Computed values

When monoclinic LiFeP2O7 [P21] is calculated with r2SCAN+U, the average phonon frequency of the Li atoms is 366 1/cm, the average phonon frequency of the Fe atoms is 251 1/cm, the average phonon frequency of the P atoms is 643 1/cm and the average phonon frequency of the O atoms is 524 1/cm.